1. SiCl(CH3)2(a) → SiClCH3(a) + CH3(a) on the nickel (111) surface: r2SCAN+rVV10//rev-vdW-DF2 (remark: the same calculation in rev-vdW-DF2 missed its lab check) forward activation barrier from the adsorbed reactant 0.51 eV
2. gas-phase oxidative addition MoCp2 + SiH2Cl2 → MoH(SiHCl2)Cp2: ωB97M-V//ωB97X-D3(BJ) (remark: this method missed its lab check on transition metals' reaction enthalpies) ΔH_rxn at 298 K -174.9 kJ/mol, ΔG_r at 1 bar and 100 °C -100.8 kJ/mol, ΔG_r at 1 bar and 200 °C -81.1 kJ/mol, ΔG_r at 1 bar and 300 °C -61.6 kJ/mol, ΔG_r at 1 bar and 400 °C -42.2 kJ/mol